Calculated properties

According to r2SCAN+rVV10, N:HfO2 (antipolar Pbca, N on 3.12% of anion sites, compensating V_O on 1.56% of O sites) (clamped to the polar phase's (111) plane at 0% biaxial strain, in its own lowest orientation, Hf32O61N2 cell) has a Bader charge of Hf (average) of 2.71 e, a Bader charge of O (average) of -1.37 e and a Bader charge of N (average) of -1.73 e. According to r2SCAN+rVV10//rev-vdW-DF2, the loss of one H atom from adsorbed COOH to the Al/Ru-terminated RuAl(110) surface, leaving CO2* and H* (remark: not checked against measurements; the slab's lower magnetic state isn't used) has a ΔE_r (each adsorbed species calculated separately) of -0.37 eV. According to rev-vdW-DF2, the band of the skeletal bend at CH bonded to two C and Pt (mixed with the skeletal bend at Pt bonded to eight C; bend of CH bonded to two C and Pt; one mode per cell) at the reacting site after the step Pt(MeCp)Me3 → C9H15Pt* + H* (Pt(MeCp)Me3 dissociates at a C-H bond of the ring's methyl) on clean Ir(111) surface (1.0 nm² cell) (remark: not checked against measurements; the product may have lower forms) has an IR intensity per cell with the field normal to the surface of 0.0 km/mol. According to r2SCAN+rVV10//rev-vdW-DF2, SiH2I2* → SiHI2* + H* on the Si-terminated NbSi2(10-12) surface (remark: the same calculation in rev-vdW-DF2 missed its lab check; an adsorbate has partly split; the barrier may be far too high, as the top wasn't joined to the reactant; it probably has a faster way to split; no saddle, as the path falls straight to the products; further bonds break past the saddle) has a peak energy of the proposed reaction pathway with respect to the adsorbed reactant of 0.48 eV.